DFT results

With MS1, we obtain for monoclinic Sc5SiSeS3 (space group Cm) a density of states within about 0.4 eV of the Fermi level of 0.413 states/eV per atom. With DFT-r2SCAN, we obtain for a V_O⁰ center (4-fold site) in monoclinic Sr2IrInO6 (space group C2/m) (periodic cell with 30 atoms) a density of states within about 0.4 eV of the Fermi level of 0.274 states/eV per atom, a spin polarisation near the Fermi level of -72.05 %, a net spin moment of the cell of 4 μB and a largest spin moment on one atom of 0.783 μB. Calculations on orthorhombic SmCoSi3 (space group Fmm2) with DFT-PBEsol yield a density of states within about 0.4 eV of the Fermi level of 1.572 states/eV per atom and a largest spin moment on one atom of 5.419 μB. Calculations on a Pd_Pt center (site 3 of 3) in orthorhombic La4Pt3Cu (space group Pmm2) (site fraction 1/12) with r2SCAN+SOC yield a density of states within about 0.4 eV of the Fermi level of 0.755 states/eV per atom. Calculations on SrCuGe (space group P63/mmc) with DFT-r2SCAN yield a density of states within about 0.4 eV of the Fermi level of 0.643 states/eV per atom. Calculations on monoclinic Zr7SnNb2C4N6 (space group Cm) (middle pair) with SG4 yield a density of states within about 0.4 eV of the Fermi level of 0.277 states/eV per atom. With DFT-r2SCAN, we obtain for a Co_Ni center in tetragonal La2Ni2Ga (space group P4/mbm) (site fraction 1/12) a density of states within about 0.4 eV of the Fermi level of 0.702 states/eV per atom. With HSE06+D3(BJ), we obtain for a Nb_i⁰ center in hexagonal TaNb2MoS8 (space group P-6m2) (periodic cell with 48 atoms) a density of states within about 0.4 eV of the Fermi level of 0.180 states/eV per atom, a spin polarisation near the Fermi level of -25.18 %, a net spin moment of the cell of 3.905 μB and a largest spin moment on one atom of 0.597 μB. Calculations on an Y_Rh⁰ center (site 1 of 3) in orthorhombic Y6RuRh5 (space group Cmmm) (periodic cell with 36 atoms) with optB88-vdW yield a density of states within about 0.4 eV of the Fermi level of 0.500 states/eV per atom. With DFT-r2SCAN, we obtain for a N_i⁰ center in orthorhombic Ir2NiCu2Al3 (space group Cmm2) (periodic cell with 32 atoms) a density of states within about 0.4 eV of the Fermi level of 0.464 states/eV per atom. With DFT-r2SCAN, we obtain for Fe2CuAl3 (space group P4/mmm) a density of states within about 0.4 eV of the Fermi level of 0.749 states/eV per atom, a spin polarisation near the Fermi level of -50.51 % and a largest spin moment on one atom of 1.682 μB. Calculations on an As_Nb center (12-fold site) in tetragonal Nb5Se4 (space group I4/m) (site fraction 1/15) with DFT-PBEsol (remark: doubtful: it relaxed to a cell whose proportions differ from the given one's by over 8%) yield a density of states within about 0.4 eV of the Fermi level of 0.607 states/eV per atom. With WC, we obtain for trigonal Ta2Ti2Cu3 (space group P3m1) a density of states within about 0.4 eV of the Fermi level of 1.059 states/eV per atom. With DFT-r2SCAN, we obtain for orthorhombic Ti2NbCo2Al3 (space group Pmm2) a density of states within about 0.4 eV of the Fermi level of 0.665 states/eV per atom, a spin polarisation near the Fermi level of 20.28 % and a largest spin moment on one atom of 1.275 μB. Calculations on an Au_Nb⁰ center (next to 14 Nb) in tetragonal Nb5Au2 (space group I4/mmm) (periodic cell with 35 atoms) with DFT-PBEsol yield a density of states within about 0.4 eV of the Fermi level of 0.841 states/eV per atom. With DFT-r2SCAN, we obtain for a neutral Ni vacancy (4-fold site) in SrNi2Sb2 (space group P4/nmm) (30-atom cell) a density of states within about 0.4 eV of the Fermi level of 0.566 states/eV per atom.